Calculated properties

At the optPBE-vdW level, LaB7C (P-6m2) (remark: doubtful: the cell and its end members may not have kept one structure) shows an alloy formation enthalpy from the P6/mmm parent compounds LaC8 and LaB8 of -76.04 meV/atom. At the HSE06 level, LaB4C4 (P-6m2) (remark: doubtful: the cell and its end members may not have kept one structure) shows an alloy formation enthalpy from the P6/mmm parent compounds LaC8 and LaB8 of -390.3 meV/atom.